First-principles data

According to DFT (PBEsol), PdFeOTe (space group No. 129) has a lowest optical-branch frequency at the BZ center (negative for an imaginary mode) of 35.12 1/cm.

According to DFT (r2SCAN), VRuPtAu (space group Pmmm) (-1.5% biaxial strain in the (100) plane) (remark: doubtful) has a lowest optical-branch frequency at the BZ center (negative for an imaginary mode) of 99.84 1/cm.

At the SevenNet-l3i5+D3(BJ) (machine-learned potential) level, KSr2AsO (space group P4/mmm) shows a lowest optical-branch frequency at the BZ center (negative for an imaginary mode) of 14.77 1/cm.

At the DFT (PBEsol) level, Sr<sub>2</sub>ZnSi (space group No. 38) shows a lowest optical-branch frequency at the BZ center (negative for an imaginary mode) of 95.29 1/cm.

According to DFT (r2SCAN), MoNi (space group No. 123) has a lowest optical-branch frequency at the BZ center (negative for an imaginary mode) of 179.9 1/cm, a phonon resistivity ρ<sub>ph</sub> perpendicular to c at T = 300 K of 14.79 μΩ·cm, a phonon-limited electrical resistivity ρ<sub>c</sub> at 300 K of 19.93 μΩ·cm, an electron-phonon coupling strength λ of 0.701 and an electron mean free path at 300 K of 4.571 nm.

At the DFT (PBEsol) level, ferroelectric LiNbO<sub>3</sub> (at 12 GPa) shows a lowest optical-branch frequency at the BZ center (negative for an imaginary mode) of 173.6 1/cm, an average lattice thermal conductivity at 300 K of 7.652 W m-1 K-1, a κ<sub>L</sub> (⊥ c, 300 K) of 7.045 W m-1 K-1, a c-axis κ<sub>lat</sub> at 300 K of 8.868 W m-1 K-1 and a lattice thermal conductivity (κ<sub>xx</sub> + κ<sub>yy</sub> + κ<sub>zz</sub>)/3 at 300 K with one isotope per element of 7.668 W m-1 K-1. In the lab, LiNbO3 (R3c) at ambient pressure shows a thermal conductivity of 4.6 W/(m K), a thermal conductivity of 4.5 W/(m K) (single crystal, in the basal plane, 300 K) and a thermal conductivity of 4.4 W/(m K) (single crystal, along c, 300 K).

At the MACE-MPA-0 (machine-learned potential) level, Pb<sub>5</sub>S<sub>4</sub>Se (space group No. 160) shows a lowest optical-branch frequency at the BZ center (negative for an imaginary mode) of 29.51 1/cm.

At the DFT (LDA) level, Cu2Al2S3Te (space group C2) shows a lowest optical-branch frequency at the BZ center (negative for an imaginary mode) of 67.28 1/cm.